Calculations on an InGaP (In fraction 0.5)/In$_{0.5}$Al$_{0.5}$As$_{0.625}$P$_{0.375}$ heterostructure (substrate: GaAs(001)) with HSE06 + SOC yield an electron barrier from the first layer into the second of 0.0942 eV, a hole barrier from the first layer into the second of -0.166 eV, a calculated first layer's gap of 1.94 eV and a calculated second layer's gap of 1.87 eV.

Calculations on a ZnCdSe (Zn fraction 0.4375)/Cd$_{0.8125}$Mg$_{0.1875}$S$_{0.625}$Se$_{0.375}$ heterostructure (substrate: InP(001)) with HSE06 + SOC yield an electron barrier from the first layer into the second of 0.0115 eV, a hole barrier from the first layer into the second of 0.408 eV, a calculated first layer's gap of 1.68 eV and a calculated second layer's gap of 2.10 eV.

Calculations on a ZnO/MgZnO (Mg fraction 0.25) heterostructure (substrate: ZnO(0001)) with HSE06 + SOC yield an electron barrier from the first layer into the second of 0.335 eV, a calculated first layer's gap of 2.47 eV and a calculated second layer's gap of 3.04 eV.

Calculations on an AlGaAs (Al fraction 0.3125)/In$_{0.3125}$Ga$_{0.6875}$As$_{0.8125}$P$_{0.1875}$ heterostructure (substrate: GaAs(001)) with HSE06 + SOC yield an electron barrier from the first layer into the second of -0.422 eV, a hole barrier from the first layer into the second of -0.204 eV, a calculated first layer's gap of 1.72 eV and a calculated second layer's gap of 1.09 eV.

With HSE06 + SOC, we obtain for an In$_{0.25}$Al$_{0.1875}$Ga$_{0.5625}$As/AlGaAs (Al fraction 0.25) heterostructure (substrate: GaAs(001)) an electron barrier from the first layer into the second of 0.217 eV, a hole barrier from the first layer into the second of 0.142 eV, a calculated first layer's gap of 1.26 eV and a calculated second layer's gap of 1.62 eV.

Calculations on an Al$_{0.9375}$Ga$_{0.0625}$P$_{0.8125}$Sb$_{0.1875}$/Al$_{0.6875}$Ga$_{0.3125}$As$_{0.4375}$P$_{0.5625}$ heterostructure (substrate: GaAs(001)) with HSE06 + SOC yield an electron barrier from the first layer into the second of 0.148 eV, a hole barrier from the first layer into the second of 0.100 eV, a calculated first layer's gap of 1.62 eV and a calculated second layer's gap of 1.87 eV.

With HSE06 + SOC, we obtain for a GaAs/InGaAs (In fraction 0.125) heterostructure (substrate: GaAs(001)) an electron barrier from the first layer into the second of -0.151 eV, a hole barrier from the first layer into the second of -0.0643 eV, a calculated first layer's gap of 1.30 eV and a calculated second layer's gap of 1.09 eV.

With HSE06 + SOC, we obtain for a GaAs/In$_{0.25}$Ga$_{0.75}$As$_{0.4375}$P$_{0.5625}$ heterostructure (substrate: GaAs(001)) an electron barrier from the first layer into the second of 0.0771 eV, a hole barrier from the first layer into the second of 0.217 eV, a calculated first layer's gap of 1.30 eV and a calculated second layer's gap of 1.60 eV.

Calculations on an In$_{0.4375}$Al$_{0.25}$Ga$_{0.3125}$P/InGaAs (In fraction 0.4375) heterostructure (substrate: GaAs(001)) with HSE06 + SOC yield an electron barrier from the first layer into the second of -0.616 eV, a hole barrier from the first layer into the second of -0.769 eV, a calculated first layer's gap of 2.17 eV and a calculated second layer's gap of 0.784 eV.

With a dielectric-dependent hybrid + SOC, we obtain for a β-(Al0.25Ga0.75)2O3/β-(Al0.75Ga0.25)2O3 heterostructure (substrate: β-(Al0.25Ga0.75)2O3($\bar{2}$01)) an electron barrier from the first layer into the second of 0.887 eV, a calculated first layer's gap of 5.55 eV and a calculated second layer's gap of 6.79 eV.

Calculations on a CdZnO (Cd fraction 0.125)/ZnO heterostructure (substrate: ZnO(0001)) with HSE06 + SOC yield an electron barrier from the first layer into the second of 0.277 eV, a calculated first layer's gap of 2.12 eV and a calculated second layer's gap of 2.47 eV.

With HSE06 + SOC, we obtain for an In$_{0.625}$Al$_{0.375}$As$_{0.9375}$P$_{0.0625}$/AlGaSb (Al fraction 0.875) heterostructure (substrate: GaSb(001)) an electron barrier from the first layer into the second of 0.897 eV, a hole barrier from the first layer into the second of -0.332 eV, a calculated first layer's gap of 0.829 eV and a calculated second layer's gap of 1.39 eV.